DFT results

## ditungsten trinitride, S dopant on a N site (3-fold site) in a sheet, 1 in 21
hybrid DFT (HSE06) results
remark: doubtful: the cell isn't fully relaxed
D(E) averaged from about 0.4 eV below to about 0.4 eV above EF: 0.202 states/eV per atom

## Ba1 Be1 H1 P1 [P3m1, trigonal]
hybrid DFT (HSE06) results
computed E_gap: 2.09 eV

## (101) Ba1 F1 Mg1 P1 surface [P4/nmm, tetragonal], 7.8 Å film
r²SCAN+D4+SOC results
ionization potential: 4.49 eV

## sodium hydrosulfide [Pmc2₁, orthorhombic]
evGW0@r²SCAN results
computed E_gap: 6.00 eV

## Hf3ZrC2 [R-3m], V substituting for Hf, 1 in 12
DFT (r2SCAN) results
a: 6.551 Å
length of lattice vector c: 15.73 Å
average of the 3 shortest interatomic distances from the doping site: 2.067 Å
relative change in mean atomic volume: -1.936 %

## RuIn3, (100) film, about 7 Å thick
HSEsol+SOC results
remark: doubtful: this k-mesh is coarse for a metal
work function φ: 4.08 eV

## Al6 As3 In2 Sb5 [R3m, rhombohedral], Si dopant on a Sb site (site 5 of 5), 1 in 15
DFT (r2SCAN) results
substitution energy: 1.24 eV

## (112̄0) As2 Li4 Sr1 surface [R3̄m, rhombohedral], 4.4 Å film
SCAN results
ionization potential: 3.07 eV

## Sr8Sn6SiGe [Fmm2]
DFT (r2SCAN) results
ΔEf: -0.74 eV atom⁻¹

## O1 Sc2 Y2 [P4/mmm, tetragonal], Lu dopant on a Sc site (12-fold site), 1 in 12
DFT (r2SCAN) results
D(E) averaged from about 0.4 eV below to about 0.4 eV above EF: 1.048 states/eV per atom

## Mg2SiO4 [Fddd]
optB88-vdW results
computed lowest direct bandgap: 4.529 eV
experiment: Mg2SiO4 (forsterite, Pnma): band gap 8.8 eV

## RuPt5Pd4 [P4/mmm], (110) surface, 7.7 Å film
DFT (r2SCAN) results
surface energy σ: 2.07 J/m²

## Al4 Ga1 N6 Sc1 [P3m1, trigonal], neutral missing Al atom (site 3 of 4), 36-atom cell
DFT (r2SCAN) results
net μ_spin per cell: 3 μ_B
largest local spin magnetic moment μ_spin: 0.587 μ_B

## Mg3 Pb4 Se7 [C2/m, monoclinic]
r²SCAN+rVV10+SOC results
remark: doubtful: it includes the strain energy of another functional's geometry
ΔEf: -0.89 eV atom⁻¹

## AlB2N3 [P63mc], Si substituting for Al, 12.5% Si
optB88-vdW results
computed largest eigenvalue gap in the neighborhood of the Fermi level: 3.523 eV
computed energy separation between the highest filled and lowest empty states: 0.000 eV

## Ag4 In1 Sc5 [P4/mmm, tetragonal], neutral missing Ag atom (site 2 of 2), 40-atom cell, from the pure elements
r²SCAN-L results
remark: doubtful: it includes the strain energy of another functional's geometry
formation enthalpy: 1.34 eV

## (110) Co1 Fe2 Pd3 surface [P4/mmm, tetragonal], 3.7 Å film
PET-OMat-S (machine-learned potential) results
surface energy σ: 1.76 J/m²

## Hf1 Se4 Zr1 [P2/m, monoclinic]
rev-vdW-DF2 results
atomic volume: 25.8 Å³ per atom

## As2 Hf6 Mn1 [P31m, trigonal], neutral missing Hf atom (14-fold site), 27-atom cell, from the pure elements
DFT (PBEsol) results
formation enthalpy: 2.43 eV

## MgLaCu2Al [I-4m2], (100) surface, 6.2 Å film
HSEsol results
computed E_gap: 0.00 eV

## Ag1 Al1 Cu2 [P4mm, tetragonal]
DFT (PBEsol) results
C13: 126.6 GPa
C33: 148.6 GPa
C44: 82.08 GPa
ν (Hill average): 0.383

## (010) Hg2 Te5 Zn3 surface [Cm, monoclinic], 6.6 Å film
HSEsol results
computed lowest direct bandgap: 1.980 eV

## Au1 Pd2 Zn6 [P6̄2m, hexagonal]
DFT (r2SCAN) results
ΔEf: -0.29 eV atom⁻¹

## Mg2Hg2TeSe3 [Pm]
PET-OMAD-S (machine-learned potential) results
transverse acoustic velocity vT in polycrystalline form: 1.480 km/s
Debye temperature ΘD from the average sound velocity: 161.7 K

## Au1 Br2 Rb3 [Immm, orthorhombic]
DFT (r2SCAN) results
atomic volume: 41.8 Å³ per atom

## (112̄0) As1 C2 Hf4 Te1 surface [P6̄m2, hexagonal], 6.9 Å film
DFT (PBEsol) results
computed E_gap: 0.00 eV

## Al1 In4 P1 Sb4 [Cm, monoclinic], Sn dopant on an In site (site 2 of 4), 1 in 12
hybrid DFT (HSE06) results
substitution energy: 1.15 eV

## Au1 Co2 Se4 [I4₁/amd, tetragonal], neutral B interstitial, 28-atom cell
DFT (r2SCAN) results
largest displacement magnitude among host-lattice atoms: 1.431 Å

## neptunium diantimonide [Cmce, orthorhombic]
SOGGA results
remark: doubtful: it includes the strain energy of another functional's geometry
ΔEf: -0.08 eV atom⁻¹

## MnPdTe4 [C2/m], (010) surface, 4.0 Å film
HLE17 results
remark: doubtful
work function φ: 5.46 eV

## Ca1 Mo1 N4 Sr2 [Pmn2₁, orthorhombic], neutral Sr self-interstitial, 32-atom cell
DFT (r2SCAN) results
computed largest eigenvalue gap in the neighborhood of the Fermi level: 2.049 eV
computed energy separation between the highest filled and lowest empty states: 0.578 eV

## (101) Ca5 Mg4 Y1 surface [P4/mmm, tetragonal], 3.8 Å film
HSE12s results
remark: doubtful: it includes the strain energy of another functional's geometry
surface energy σ: 0.65 J/m²